First-principles data

formula  space group  measured  method  formation energy [eV/atom]
orthorhombic inverse perovskite Sr3SiO  -  -  r2SCAN+rVV10  -1.53
rhodium silicide  P21/c, monoclinic  RhSi (P213): formation enthalpy -122.17 kJ/mol  r²SCAN  -0.79
vanadium pentoxide  C2/m, monoclinic  V2O5 (Pmmn): formation enthalpy -373 kcal/mol (298 K)  HSE  -2.35
Hf4CdB6Bi  P3m1  -  GGA-PBEsol  -0.80
Ca4P2I  R-3m, rhombohedral  -  r2SCAN+rVV10  -1.36
ZnTiN2  P-4m2  -  r²SCAN  -1.04
Ca2MnAsN  P4/mmm  -  r²SCAN  -1.08
Nb2AlLiSe4Cl3  R3, rhombohedral  -  optB86b-vdW  -1.29
In3NiCu4Te8  P-4, tetragonal  -  r²SCAN  -0.28
ErHo2B6  P6/mmm, hexagonal  -  r2SCAN+rVV10  -0.72
CuAlSi2TeSe5  P2  -  r2SCAN+rVV10  -0.50
Ag4Ba3K  Pmm2, orthorhombic  -  r2SCAN+rVV10  -0.15
ZrIr3B4  P63/m  -  r²SCAN  -0.57
Ba24Bi15O64N  R3m, rhombohedral  -  r²SCAN  -1.89
LiAgVO4H  P21, monoclinic  -  optB88-vdW  -1.81
Al2Zr3Si  C2/c, monoclinic  -  r²SCAN  -0.68
Hf8FeBe7Cs2Te8  P1, triclinic  -  r2SCAN+rVV10  -0.68
NiSn  P6/mmm  NiSn (phase not stated): formation enthalpy -62.7 kJ/mol (298 K)  r²SCAN  -0.17
Si12C11  C222  -  r²SCAN  -0.25
AgZr2H3  P4/mmm, tetragonal  -  r²SCAN  -0.47
Ni6Mo2Sb2O17  R32  -  r2SCAN+U+rVV10  -1.53
TiHf2Sr2KON5  P4/nmm, tetragonal  -  r²SCAN  -1.80
TlZr7Hf3C9Sb  P3m1, trigonal  -  GGA-PBEsol  -0.86
Ga2Ti2N  P-3m1, trigonal  -  r²SCAN  -0.97